DFT results

With DFT (PBEsol), we obtain for Ta₂O₅ [Pmmn] (biaxially strained by +1.2% in the (001) plane) a longest distance from Ta to its first shell of neighbours of 2.221 Å and a strain normal to the (001) plane of -0.165 %. With PBE+D3(BJ), we obtain for PtTaAs₂Br₂ [Pm] (-0.5% [010] uniaxial strain) a longest distance from Ta to its first shell of neighbours of 2.863 Å.